Computed values

HSE06 at r2SCAN's lattice predicts that a defect pair of H at an interstitial site and a vacancy on the Ga sublattice in zinc-blende GaSb [F-43m, cubic] (charge state -2, C_3v symmetry) has a bond length H-Sb (at the defect, 64-site cell, one k-point) of 1.709 Å.